[r2SCAN+rVV10] BiSb5SeTe8 [Cm], sheet, thickness of 2 layers (remark: doubtful): electron affinity = 4.26 eV
[r2SCAN+rVV10] SiAs2, neutral vacant Si site (Va_{Si}) (site 1 of 2) in a sheet, supercell size: 48 atoms: electron affinity = 4.71 eV
[HSE06] ScBi2AlO6 [P21/c], (010) surface, 8.4 Å film: electron affinity = 2.85 eV
[rev-vdW-DF2] SnPtSe4 [C2/m], sheet, 1 layer: electron affinity = 4.87 eV